| Crystal | Symmetry | Case | Method | Result |
|---|---|---|---|---|
| Hg₃As₄O₁₂I₂ | No. 2 | (001) slab | r2SCAN+rVV10 | ionization energy 6.85 eV |
| LiSbS₂ | No. 62 | (001) slab | r2SCAN+D4 | surface energy 0.31 J/m² |